{"compound": "isolated neutral Sr–In atom pair", "system": "ΔE = E_pair − ΣE_atom, lowest electronic state identified", "method": "scalar-relativistic LDA", "remark": "not checked against measurements", "E_int at R = 0.7 Å [eV]": 934.1, "E_int at R = 0.8 Å [eV]": 563.3, "E_int at R = 0.9 Å [eV]": 345.1, "E_int at R = 1 Å [eV]": 219.2, "E_int at R = 1.1 Å [eV]": 144.1, "E_int at R = 1.2 Å [eV]": 97.14}
{"compound": "gaseous SiHFI2", "system": "name: fluorodiiodosilane", "method": "r2SCAN-D4//ωB97X-D3(BJ)", "remark": "this method's mean absolute error is over its lab check's limit", "vertical ionization energy [eV]": 9.45}
{"compound": "Al(CH3)Cl2 adsorbed on the Ni(111) surface", "method": "RPBE//rev-vdW-DF2", "remark": "the same calculation in rev-vdW-DF2 missed its lab check on binding energies; a bond is so stretched that an adsorbate may be little more than its pieces; some starts fell apart, so it may be short-lived", "adsorption Gibbs free energy ΔG_ads(T, p) at T = 200 °C and p = 10 Pa, harmonic approximation [eV]": 0.76, "adsorption Gibbs free energy ΔG_ads(T, p) at T = 300 °C and p = 10 Pa, harmonic approximation [eV]": 1.01, "adsorption Gibbs free energy ΔG_ads(T, p) at T = 400 °C and p = 10 Pa, harmonic approximation [eV]": 1.27}
{"compound": "CsCl-type HgMg", "system": "structure optimized with r2SCAN", "method": "r2SCAN + Boltzmann transport with a constant relaxation time", "remark": "this method missed its lab check on Hall coefficients for a constant mean free path; the mean Hall coefficient's sign depends on the scattering that is assumed", "ordinary Hall coefficient for ωcτ ≪ 1 at 295 K (RH < 0 for electrons) [×10⁻¹⁰ m³/C]": 0.018}
{"compound": "the reaction SiFI3* → SiFI2* + I* on Si-terminated Mo3Si(110)", "method": "RPBE//rev-vdW-DF2", "remark": "not checked against measurements", "reaction energy at infinite separation of the adsorbed species [eV]": -0.67}
{"compound": "α-cristobalite SiO2(101) with a surface F concentration of 4.9 × 10¹⁴ atoms/cm²", "system": "etch step (*O)2SiF2 + HF(g) + HF(g) → (*O)SiF3 + *OH + HF(g) (HF breaking the Si-O back bond, with a second HF as the proton's relay; once the site has reacted with 1 HF), A_cell = 1.63 nm²", "method": "RPBE//r2SCAN+rVV10", "remark": "not checked against measurements", "simultaneous adsorption energy of both reactant molecules (below zero when bound) [eV]": -0.13, "reaction energy from separated reactants to separated products [eV]": 0.14, "energy of the separated products relative to the separated reactants for the best site found [eV]": -0.29, "reaction energy from separated reactants to adsorbed products [eV]": 0.13}
{"compound": "amorphous phase of In-Ga-Zn-O with 1:3:6 cation stoichiometry", "system": "Ga atom (bonded to 5 O at 1.86 to 2.03 Å), quenched sample no. 2, free of defects", "method": "HSE06 on r2SCAN geometries", "remark": "such values missed their lab check; a learned potential made the glass", "nuclear quadrupole coupling constant C_Q of ⁷¹Ga [MHz]": -13.6}
{"compound": "clean Si(001)-2×1", "system": "reaction Ge2H6(g) → GeH3* + GeH3* (dissociative adsorption; the two halves go to facing atoms of two dimer rows) at whichever two nearby dimer atoms give the lowest path (bare Si and bare Si), 2.36 nm² cell", "method": "transition-state theory on HSE06-D3(BJ)//r2SCAN+rVV10", "remark": "r2SCAN+rVV10 missed its lab check on barriers; a state with two lone dangling bonds may have a lower, spin-polarized form", "log10 of the rate in s⁻¹ per unoccupied site for gas-phase reactant at 1 Torr crossing the barrier at 400 °C": 3.6, "log10 of the rate in s⁻¹ per unoccupied site for gas-phase reactant at 1 Torr crossing the barrier at 600 °C": 3.2, "log10 of the rate in s⁻¹ per unoccupied site for gas-phase reactant at 1 Torr crossing the barrier at 800 °C": 3.0, "log10 of the rate in s⁻¹ per unoccupied site for gas-phase reactant at 1 Torr crossing the barrier at 1000 °C": 2.9, "log10 of the rate coefficient in s⁻¹ for crossing the barrier out of the adsorbed state at 400 °C": 8.2, "log10 of the rate coefficient in s⁻¹ for crossing the barrier out of the adsorbed state at 600 °C": 9.2}
{"compound": "hydrogenated amorphous silicon nitride (SiN:H) with 20% H (modelled as Si44N62H26)", "system": "one NO molecule", "method": "rev-vdW-DF2 on r2SCAN+rVV10 geometries", "remark": "not checked against measurements; the glass is a bond-switching model; the search can miss sites where the gas takes an electron or reacts; in some cells a lower site may be missing", "ΔE_sol (free gas → lowest-energy site, negative if exothermic, median over 5 cells) [eV]": -0.09}
{"compound": "Si3≡Si• center with its central Si replaced by B near the interface between HfO2 and Si(001)", "system": "0.6 Å beneath the top (001) surface of Si in contact with HfO2, interface 1", "method": "HSE", "remark": "one site in one model; this method missed its lab check", "a_iso (11B, atom with the most spin, q = -1) [MHz]": 46.4}
{"compound": "amorphous-phase InGaZnO4", "system": "Ga atom (bonded to 4 O; 3.88 Å from the defect) at interstitial H (charge -1; as H on metal; nearest metals Zn at 1.7 Å, Zn at 1.7 Å, Ga at 2.8 Å, Zn at 3.4 Å and Ga at 3.5 Å)", "method": "r²SCAN", "remark": "not checked against measurements; a learned potential made the glass; usually not the lowest form at this charge; includes a lasting rearrangement of the glass; without the cell's charged background, about 0.2 eV higher per unit of positive charge; with the core hole its sign may differ", "ΔEB(Ga 1s, initial state) with respect to the pristine-film Ga average [eV]": -0.11, "initial-state contribution to the Ga 1s binding energy shift, referenced to the same atom with no defect present [eV]": 0.05}
{"compound": "amorphous phase of In-Ga-Zn-O with 2:1:2 cation stoichiometry", "system": "In atom (neighbours O at 2.16, 2.18, 2.18, 2.18 and 2.22 Å; nearest metal Zn at 3.05 Å; 1.96 Å from the defect) with the most spin in its sphere at an O vacancy (charge +1; the missing O was bonded to 2 In and 1 Zn; nearest metals In at 2.0 Å, In at 2.1 Å, Zn at 2.3 Å, Zn at 2.9 Å and Ga at 3.6 Å)", "method": "r²SCAN", "remark": "a learned potential made the glass; it may ionize in a larger cell; this form is never the stable one in HSE06", "l = 0 component of the spin population in the atom's PAW augmentation sphere [electrons]": 0.059, "l = 1 projected spin population in the atom's PAW augmentation sphere [electrons]": 0.042, "d contribution to the atomic spin moment inside the PAW sphere [electrons]": 0.007}
{"compound": "SnI4/hydroxylated α-Al2O3(0001), bridging OH density 15.3 nm⁻²", "system": "undissociated, 0.73 molecules/nm²", "method": "r2SCAN+rVV10", "Bader net charge on the adsorbed molecule or its fragments [e]": 0.06, "ΔE_vac on adsorption [eV]": 0.00}
{"compound": "Ru(0001) + (2×2)-O_hcp at θ = 1/4", "system": "tetrakis(ethylmethylamido)hafnium adsorbed, in-plane cell area 1.01 nm²", "method": "RPBE//r2SCAN+rVV10", "remark": "not checked against measurements; crowded by its periodic images", "energy change on adsorption of the intact molecule (negative if bound) [eV]": 1.42}
{"compound": "wurtzite GaN", "space_group": "P63mc", "system": "Ge on N's site, net spin 0 μB at charge +5 and 1 μB at charge +4, in a metastable form at charge +4", "method": "HISS", "remark": "it has rearranged away from the named sites; the same atoms are lower as another defect; one charge is never the lowest (negative U); an unsure charge correction; such values missed their lab check", "Eem^vert (e⁻ capture, initial q = +5) [eV]": 1.15, "vertical photoionisation energy for hole release from charge state +5 [eV]": 2.90}
{"compound": "Zr5Pt3", "space_group": "P63/mcm", "system": "r2SCAN structure", "method": "r2SCAN+SOC + Boltzmann transport with a constant mean free path", "remark": "not checked against measurements", "Δρ⊥/ρ0 (orbital, averaged over three axes, Bλ = 100 T·nm) [%]": 2.8, "Δρ⊥/ρ0 (orbital, averaged over three axes, Bλ = 1000 T·nm) [%]": 72, "orbital magnetoresistance with field parallel to current (average of three axes, B times mean free path = 100 T nm) [%]": 1.2, "orbital magnetoresistance with field parallel to current (average of three axes, B times mean free path = 1000 T nm) [%]": 17}
{"compound": "gaseous P(NMe2)", "method": "PBE0-D3(BJ)", "singlet → triplet spin-state energy ΔE [kJ/mol]": 5.7}
{"compound": "a-Si3N4 with an areal density of 4.3 per nm² for NH2 and 4.3 per nm² for NH", "system": "reaction [C2H3O2]* + Mo(NMe2)4 → NMe2* + [C2H3O2]Mo(NMe2)3 (Mo(NMe2)4 = tetrakis(dimethylamido)molybdenum) at a full inhibitor layer of acetic acid (bound by AcOH + NH2* → C2H3O2* + NH3; 4.3 per nm²), 1.16 nm² supercell, gas pressure 10 Pa", "method": "transition-state theory on rev-vdW-DF2//r2SCAN+rVV10", "remark": "not checked against measurements; its edge-sharing tetrahedra may be unusually reactive; one patch of a glass that a learned potential made; the slab has a lower form; with estimated vibrations", "log10 of the surface reaction rate constant relative to the adsorbed state, k in s⁻¹, T = 250 °C": -10.5}
{"compound": "Si2N2O", "space_group": "Cmc21", "system": "Sn on Si's site, charge -1, spin 1/2, about C1 symmetry, nucleus: O with 1 Si at 1.62 Å and 1 Sn at 2.02 Å, 2.02 Å from the atom with the most spin", "method": "DD-PBE0 on HSE06 geometries", "remark": "this charge is never the stable one", "isotropic ¹⁷O hyperfine constant A_iso [MHz]": -141, "anisotropic ¹⁷O hyperfine coupling constant b (A∥ = a + 2b) [MHz]": -30.5, "¹⁷O quadrupole coupling constant [MHz]": 3.74, "Voronoi atomic spin population ρ [electrons]": 0.193}
{"compound": "Cr adatom on free-standing graphene with a divacancy having 4 edge C atoms substituted by N", "method": "RPBE on r2SCAN+rVV10 geometries", "remark": "the same calculation in r2SCAN+rVV10 missed its lab check", "binding energy at the most stable site, relative to the free atom (positive = bound) [eV]": 5.91, "energy at the most stable site relative to an adatom on the pristine sheet [eV]": -5.95}
{"compound": "one Ti atom on a free-standing octahedral (1T) PtSe2 monolayer missing one Se atom from the upper face and a nearest Se atom from the lower face", "system": "at the highest point of the minimum-energy path through the sheet", "method": "r2SCAN+rVV10", "ΔE_def(sheet) [eV]": 1.48}
{"compound": "the gas-phase dissociative electron attachment e⁻ + NiMe2 → NiMe + CH3⁻", "method": "ωB97M-V//ωB97X-D3(BJ)", "remark": "not checked against measurements; a ground state's spin is unsure", "reaction threshold energy from thermochemistry at 0 K [eV]": 1.76}
{"compound": "Ti5Si3", "space_group": "P63/mcm", "system": "r2SCAN structure", "method": "HSE", "a-axis ρ₀λ figure of merit in the constant-mean-free-path approximation [×10⁻¹⁶ Ω m²]": 28.8, "ρ₀λ product along c (constant mean free path approximation) [×10⁻¹⁶ Ω m²]": 17.5, "ρ·λ (constant-MFP model, with ρ taken as 3/Tr σ) [×10⁻¹⁶ Ω m²]": 23.7}
{"compound": "polar orthorhombic (Pca21) Hf0.5Zr0.5O2 with N on 6.25% of the anion sites and compensating vacancies on 3.12% of the O sites", "system": "stress-free, one quasi-random Hf16Zr16O58N4 cell", "method": "r2SCAN+rVV10", "O effective coordination number": 3.4, "mean bond length of oxygen atoms [angstrom]": 2.137}